{"formula": "rutile GeO2", "sg": "P42/mnm", "case": "Mo on Ge's site, charge +1, spin 1/2, about D2h symmetry, nucleus: Ge with 6 O at 1.87 to 1.94 Å, 3.47 Å from the atom with the most spin, mean of 4 alike", "xc": "hybrid DFT (HSE06)", "remark": "the isotropic part lacks core polarization", "principal ⁷³Ge hyperfine value (smallest in size) [MHz]": -7.83, "principal ⁷³Ge hyperfine value (middle in size) [MHz]": -7.89, "principal ⁷³Ge hyperfine value (largest in size) [MHz]": -9.03}
{"formula": "diamond-cubic Ge", "sg": "Fd-3m", "case": "Al on Ge's site next to N on Ge's site, at the measured lattice, charge -1, spin 1/2, about Cs symmetry, nucleus: Ge with 4 Ge at 2.45 Å, 4.06 Å from the atom with the most spin", "xc": "hybrid DFT (HSE06)", "remark": "this charge is never the stable one; the isotropic part lacks core polarization", "principal ⁷³Ge hyperfine value (smallest in size) [MHz]": -13.8, "principal ⁷³Ge hyperfine value (middle in size) [MHz]": -14.3, "principal ⁷³Ge hyperfine value (largest in size) [MHz]": -19.0}